DFT results

At the r2SCAN+rVV10 level, Pb2Br2ICl (Pm) (remark: doubtful: the cell and its end members may not have kept one structure) shows a mixing energy relative to PbBrI and PbBrCl in the P21/m structure of 23.01 meV atom⁻¹.